Calculated properties

1. Ti$_2$SnO$_6$ (titanium tin oxide) [P4$_2$/mnm, No. 136]: r2SCAN self-trapped hole (STH) binding energy 0.19 eV, self-trapped hole level depth 1.18 eV
2. MgHg$_4$Te$_5$ (magnesium mercury telluride) [I$\bar{4}$m2, No. 119]: r2SCAN+rVV10 (remark: no self-trapped carrier was found) self-trapped hole (STH) binding energy 0.00 eV
3. Sn3GeO5 [P21]: r2SCAN (remark: no self-trapped carrier was found) self-trapped hole (STH) binding energy 0.00 eV
4. BiAlTeO6 [P-31c]: r2SCAN+rVV10 (remark: no self-trapped carrier was found) self-trapped hole (STH) binding energy 0.00 eV
5. Ba$_2$Ta$_2$O$_7$ (barium tantalum oxide) [Imma, No. 74]: r2SCAN self-trapped hole (STH) binding energy 0.544 eV, self-trapped hole level depth 1.82 eV
6. Ti$_3$SnO$_8$ (titanium tin oxide) [Cmmm, No. 65]: r2SCAN self-trapped hole (STH) binding energy 0.20 eV, self-trapped hole level depth 1.05 eV, depth of the self-trapped hole level on O 1.05 eV
7. Cd4SeS3 [Pmn21]: r2SCAN (remark: no self-trapped carrier was found) self-trapped hole (STH) binding energy 0.00 eV
8. TiGe$_4$O$_{10}$ [P$\bar{1}$, No. 2]: r2SCAN self-trapped hole (STH) binding energy 0.02 eV, self-trapped hole level depth 0.71 eV
9. Mg2CdS3 [Cmc21]: r2SCAN+rVV10 self-trapped hole (STH) binding energy 0.10 eV, self-trapped hole level depth 1.29 eV
10. Tl$_2$TeS$_4$ [C2/m, No. 12]: r2SCAN+rVV10 (remark: no self-trapped carrier was found) self-trapped hole (STH) binding energy 0.00 eV
11. CdZnGe$_2$P$_4$ [I$\bar{4}$, No. 82]: r2SCAN (remark: no self-trapped carrier was found) self-trapped hole (STH) binding energy 0.00 eV
12. CuAlP$_2$S$_6$ [P2$_1$/c, No. 14]: r2SCAN+rVV10 self-trapped hole (STH) binding energy 0.54 eV, self-trapped hole level depth 1.07 eV
13. beta-copper(I) thiocyanate [P6$_3$mc, No. 186]: r2SCAN (remark: no self-trapped carrier was found) self-trapped hole (STH) binding energy 0.00 eV
14. AgIn$_3$Sb$_2$Te$_2$ [P$\bar{4}$m2, No. 115]: r2SCAN (remark: no self-trapped carrier was found) self-trapped hole (STH) binding energy 0.00 eV
15. CsLaZnTe3 [Cmcm]: r2SCAN (remark: no self-trapped carrier was found) self-trapped hole (STH) binding energy 0.00 eV
16. Zn$_8$Se$_7$S [F$\bar{4}$3m, No. 216]: r2SCAN (remark: no self-trapped carrier was found) self-trapped hole (STH) binding energy 0.00 eV
17. SrAlSiH [P3m1]: r2SCAN (remark: no self-trapped carrier was found) self-trapped hole (STH) binding energy 0.00 eV
18. Mg$_4$ZnSe$_5$ (magnesium zinc selenide) [P2$_1$, No. 4]: r2SCAN+rVV10 (remark: no self-trapped carrier was found) self-trapped hole (STH) binding energy 0.00 eV
19. chalcopyrite zinc silicon arsenide [I$\bar{4}$2d, No. 122]: r2SCAN (remark: no self-trapped carrier was found) self-trapped hole (STH) binding energy 0.00 eV
20. Ge$_3$Te$_2$Se [P$\bar{3}$m1, No. 164]: r2SCAN (remark: no self-trapped carrier was found) self-trapped hole (STH) binding energy 0.00 eV
21. Cu3VTe2Se2 [Cmm2]: r2SCAN+rVV10 (remark: no self-trapped carrier was found) self-trapped hole (STH) binding energy 0.00 eV
22. CdBeSe$_2$ (cadmium beryllium selenide) [P$\bar{4}$m2, No. 115]: r2SCAN+rVV10 (remark: no self-trapped carrier was found) self-trapped hole (STH) binding energy 0.00 eV
23. BaY$_2$S$_4$ (barium yttrium sulfide) [Pnma, No. 62]: r2SCAN (remark: no self-trapped carrier was found) self-trapped hole (STH) binding energy 0.00 eV
24. BaGaAlSe4 [P4/nbm]: r2SCAN+rVV10 (remark: no self-trapped carrier was found) self-trapped hole (STH) binding energy 0.00 eV
25. Ag3CuS2 [I41/a]: r2SCAN (remark: no self-trapped carrier was found) self-trapped hole (STH) binding energy 0.00 eV
26. wurtzite-derived Zn$_3$WN$_4$: r2SCAN+rVV10 (remark: no self-trapped carrier was found) self-trapped hole (STH) binding energy 0.00 eV
27. Ca$_4$As$_2$S [I$\bar{4}$2d, No. 122]: r2SCAN+rVV10 (remark: no self-trapped carrier was found) self-trapped hole (STH) binding energy 0.00 eV
28. HfTeO$_5$ [Cc, No. 9]: r2SCAN self-trapped hole (STH) binding energy 0.80 eV, self-trapped hole level depth 1.89 eV
29. boron carbide [Cm, No. 8]: r2SCAN+rVV10 (remark: no self-trapped carrier was found) self-trapped hole (STH) binding energy 0.00 eV
30. calcium magnesium metasilicate diopside: r2SCAN self-trapped hole (STH) binding energy 0.915 eV, self-trapped hole level depth 2.33 eV
31. Zn$_2$SiS$_4$ [I$\bar{4}$, No. 82]: r2SCAN (remark: no self-trapped carrier was found) self-trapped hole (STH) binding energy 0.00 eV
32. Ba$_3$NbAs$_3$O [Pnma, No. 62]: r2SCAN (remark: no self-trapped carrier was found) self-trapped hole (STH) binding energy 0.00 eV